| formula | space group | system | theory | remark | result |
|---|---|---|---|---|---|
| hydroxyl-terminated MgO(111) slab with 13.1 bridging OH per nm², modified by substituting Br for 13.1 OH per nm² | - | removal of one surface atom as MgBr2(g), 0.92 nm² slab cell | HSE06//r2SCAN+rVV10 | not checked against measurements; a rebuilt layer, which a real surface needn't reach; an upper bound | removal energy at the easiest site found, with any ligands taken from the surface 1.97 eV |
| RhCl(CO)2(ads) → RhCl(CO)(ads) + CO(ads) on Rh(100) | - | - | harmonic transition-state theory on optB88-vdW//rev-vdW-DF2 | the same calculation in rev-vdW-DF2 missed its lab check on barriers; it probably has a faster way to split | log10(k1/s⁻¹), forward step, T = 200 °C 12.3; log10(k1/s⁻¹), forward step, T = 300 °C 12.4; log10(k1/s⁻¹), forward step, T = 400 °C 12.5; log10(k_rev/s⁻¹) at 300 °C, per site at unit coverages 9.2; log10 of the reaction probability per gas-surface collision at 300 °C 0.0 |
| InGaZnO4 | P2/m | complex formed by a lithium atom occupying a zinc lattice site and a tin atom occupying a gallium lattice site, Ga and Zn ordered in rows, charge +1, spin 1/2, about C1 symmetry, nucleus: Li with 4 O at 1.91 to 2.14 Å, part of the defect, 2.14 Å from the atom with the most spin | DD-PBE0 on HSE06 geometries | - | isotropic HFCC of ⁷Li -2.60 MHz; dipolar HFCC A_dip of ⁷Li (A∥ = A_iso + 2A_dip) 2.16 MHz; e²qQ/h for ⁷Li -0.16 MHz; ∫(ρ↑ − ρ↓) dV over the atom's Voronoi cell -0.004 electrons |
| the gas-phase reaction CH2CNCCH → CH2CN + CHC | - | - | a collision-limit estimate on r2SCAN-D4//PBE0-D3(BJ) with Lindemann falloff | not checked against measurements | log10 of the upper limit to the rate constant in s⁻¹ at 300 °C in 100 Pa of N2 -14.1 |
| bare (0001)-oriented ruthenium surface | - | C atom (bonded to O and 2 C, and to Ru of the surface; C-O 1.39 Å, C-C 1.46 to 1.51 Å, C-surface Ru 2.32 Å; one of 2 alike) of intact adsorbed Ru(acac)3, surface coverage 0.63 nm⁻² | r2SCAN ΔSCF on r2SCAN+rVV10 geometries | its lab check passed, but had no case like this; partly dissociated, with a bond stretched by over 18% | BE(C 1s) relative to the Fermi edge with single-line experimental calibration 285.20 eV |
| N_O point defect close to the interface of amorphous HfO2 on amorphous In3GaZn2O8 | - | a-In3GaZn2O8 side of interface 1, d = 0.5 Å | DFT-r2SCAN | one site in one model; a metastable level in HSE06; the glass itself may hold the carrier; includes a wider rearrangement of the stack; its depth differs with its charge; the same calculation in HSE06 missed its lab check | +5/+4 trap level above the valence band edge of amorphous In3GaZn2O8 1.06 eV; +4/+3 trap level above the valence band edge of amorphous In3GaZn2O8 0.45 eV |
| AlHCl2* → AlHCl* + Cl* on Al/Ru-terminated RuAl(110) | - | - | harmonic transition-state theory on optB88-vdW//rev-vdW-DF2 | the same calculation in rev-vdW-DF2 missed its lab check on barriers | log10(k1/s⁻¹), forward step, T = 200 °C 10.9; log10(k1/s⁻¹), forward step, T = 300 °C 11.3; log10(k1/s⁻¹), forward step, T = 400 °C 11.5; log10(k_rev/s⁻¹) at 300 °C, per site at unit coverages 10.2; log10 of the reaction probability per gas-surface collision at 300 °C 0.0 |
| Bi-substituted 4H-SiC (P63mc, dopant concentration 7.6×10²⁰ cm⁻³, 1.56% of C positions) | - | dopants: neutral and periodic, site: hexagonal, neighbors: 4 Si, lattice: undoped r2SCAN, site symmetry: 3m, SOC: off | HSE06 on r2SCAN geometries | this method missed its lab check; another form is close in energy, and other methods may prefer it | optical m* for n-type carriers 0.433 m_0; unscreened Drude plasma energy 1.55 eV |
| amorphous In2O3 | - | In atom (with a share of the trapped electrons; neighbours O at 2.08, 2.22 and 2.26 Å; nearest metal In at 2.93 Å; 3.18 Å from the defect) at interstitial H (charge -1; as a hydroxyl; nearest metals In at 2.4 Å, In at 2.6 Å, In at 2.6 Å, In at 2.9 Å and In at 2.9 Å) | HSE06 ΔSCF on r2SCAN geometries | not checked against measurements; a learned potential made the glass; it may ionize in a larger cell; metals trap two of the electrons, and in HSE06 such forms are almost never as stable as charge +1; includes a lasting rearrangement of the glass; without the cell's charged background, about 0.2 eV higher per unit of positive charge | In 3d core-level binding energy shift relative to the In average in the defect-free film -0.32 eV |
| bilayer of a-SiO2 on top of a-InGaZnO4 | - | O atom (bonded to 1 Si at 1.63 Å and 2 In at 2.19 to 2.44 Å; 3.4 Å from the defect's centre; 1.8 Å into the amorphous InGaZnO4 from the interface) at an O vacancy with added N (charge -1; 1.3 Å into the amorphous InGaZnO4 from the interface) in a stack | HSE06 ΔSCF | atoms' shifts narrowly missed their lab check; one small model of the interface | O 1s core-level shift relative to the same atom in the defect-free structure -0.57 eV |
| α-cristobalite SiO2(101) with 4.9 single silanols per nm² | - | band of the Mo-Cl stretch of Cl bonded to Mo (one mode per cell) at the reacting site after the step O-MoCl4* + H2O → O-MoCl3(OH)* + HCl (earlier: MoCl5 binds at O-H and loses Cl as HCl), 1.6 nm² cell | r2SCAN+rVV10 | not checked against measurements; the product may have lower forms; less sure, as it couples to atoms that were held | IIR per cell (E ⊥ surface) 44 km/mol |
| bilayer of GaSe-type GaInS2 (S-Ga-In-S from the bottom) on PtSe2 in AbC BaaB stacking | - | registry given bottom first, anions in caps, strained to a shared lattice constant a | optB86b-vdW | not checked against measurements; sensitive to the choice of valence shells | energy relative to AbC AccA stacking -1.94 meV per unit cell; vdW gap d_vdW (atomic plane to atomic plane) 3.008 Å |
| uncovered (010) surface of beta-phase Ga2O3 | - | etch step *Ga + *OH + HF(g) → *Ga-F + H2O(g) (HF turning OH into H2O; once the site has reacted with 1 HF), A_cell = 1.37 nm² | HSE06-D3(BJ)//r2SCAN+rVV10 | the surface is metastable, as it has a lower form | E_LUMO of the reacted slab (E_vac = 0, any gas product removed) -4.44 eV |
| an intermediate of the gas-phase oxidative addition NiCl2 + N2H4 → Ni(NH2)2Cl2 | - | triplet, with both the old and the new bonds | r2SCAN-D4//ωB97X-D3(BJ) | not checked against measurements | enthalpy minus the summed enthalpies of the isolated reactants, all at 298 K -116.6 kJ mol⁻¹ |
| reactant complex of the gas-phase ligand exchange B(CH3)3 + Si(CH3)3(N(CH3)2) → B(CH3)2(N(CH3)2) + Si(CH3)4 | - | singlet spin state | PBE0-D3(BJ)//ωB97X-D3(BJ) | not checked against measurements | enthalpy minus the summed enthalpies of the isolated reactants, all at 298 K -37.9 kJ mol⁻¹ |
| C-doped InN (P63mc, 6.25% of In sites substituted, 2.0×10²¹ cm⁻³) | - | dopants neutral and periodically arranged, cell fixed at undoped r2SCAN, Wyckoff site symmetry m, no SOC | LAK on r2SCAN geometries | the same calculation in HSE06 missed its lab check; the host is distorted throughout the cell; the Fermi level is uncertain | EF − EV 1.959 eV; increase in the optical gap ΔEg,opt 1.871 eV |
| ZnO | - | nickel atom occupying a zinc lattice site, spin state with total moment 3 μB for defect charge +1 and 2 μB for defect charge 0 | HISS + one-dimensional multiphonon theory with HSE06 coupling | such values missed their lab check badly, and real capture can be far faster | direct non-radiative multiphonon capture cross-section for holes at 300 K, defect initially in charge state 0 3.9e-15 cm² |
| CuCl (110) surface | - | reaction Cu* + Cl* + 2 NH3(g) → Cu vacancy + CuCl(NH3)2(g) at a top Cu atom (originally bonded to 3 Cl), 1.60 nm² slab cell | RPBE//r2SCAN+rVV10 | not checked against measurements; the whole slab distorted, so it may not be the real surface | overall ΔE per removed atom -0.02 eV |
| pseudomorphic Si0.5Ge0.5 on Si(001) | - | Si atom (bonded to 2 Si at 2.33 Å and 2 Ge at 2.38 to 2.39 Å; 2.7 Å from the defect's centre; 7.8 Å into the Si0.5Ge0.5 from the interface) at interstitial H (charge -1; 7.5 Å into the Si0.5Ge0.5 from the interface) in a stack | PBEsol ΔSCF on HSE06 geometries | atoms' shifts narrowly missed their lab check; one small model of the interface; the frozen core made Si's shifts 12% too large in test molecules | EB(Si 2p) − ⟨EB⟩(Si 2p inside defect-free Si0.5Ge0.5) -0.35 eV; ΔE_init(Si 2p) relative to the mean binding energy inside defect-free Si0.5Ge0.5 -0.32 eV; Si 2p CLS, final-state term (zero at the mean line inside defect-free Si0.5Ge0.5) -0.03 eV |
| alpha-AlF3 (01-12), 6-fold coordinated site | - | reaction Al* + en(g) → Al(en)* (en = ethylenediamine) at a top Al atom (originally bonded to 6 F), 1.92 nm² slab cell | ωB97M-V//r2SCAN+rVV10 | not checked against measurements | ΔE of ligand uptake -3.91 eV |
| 0.5 ML O(3-fold hollow)/Mo(110)-(2×1) | - | surface O atom (bonded to 3 Mo, and to W of the adsorbate; 0.2 Å above the adsorbate-free surface's top heavy atom) beside intact adsorbed WCl5, surface coverage 0.89 nm⁻² | r2SCAN on r2SCAN+rVV10 geometries | partly dissociated, with a bond stretched by over 18%; at best metastable, as a reacted form is lower; may include a change of magnetic state | Q_Bader of O (final state, incl. core-hole charge) -0.80 e |
| fluorinated bixbyite Y2O3(111) at a bridging F coverage of 3.1 nm⁻² | - | C atom (in C5H7O2; bonded to 3 H and C; one of 2 alike) of reacted acetylacetone (enol) (split into C5H7O2 (on Y) and H (on O)), surface coverage 0.52 nm⁻² | r2SCAN on r2SCAN+rVV10 geometries | other products may be lower | C Bader charge (ground state) -0.04 e; Q_Bader of C (final state, incl. core-hole charge) -1.12 e; Bader electrons gained by the adsorbate upon core-hole creation (overestimates the charge transfer) 0.10; spread of the C 1s initial-state shifts across like atoms (highest minus lowest) 0.24 eV |
| InAs | F-43m | iron replacing indium at the intrinsic stacking fault on the (111) plane, defect charge of 0 | HSE06 on r2SCAN geometries (VASP) | not checked against measurements | E_seg at the site nearest the fault plane, negative for binding -0.014 eV; ΔE_seg (most favorable site near the fault, negative = segregation favored) -0.014 eV |
| RuAl(110)/Pca2_1-Hf0.5Zr0.5O2(001)/RuAl(110) heterostructure under short-circuit boundary conditions | - | 8 cation planes thick, ordered, RuAl in the CsCl structure strained to the film, abrupt single-domain, cubic fluorite reference for P, 1/2 O excess per outermost cation at the top interface, P oriented toward the top interface | PBEsol on r2SCAN+rVV10 geometries | not checked against measurements | change in conduction band offset at the top electrode relative to the stoichiometric interface -0.01 eV |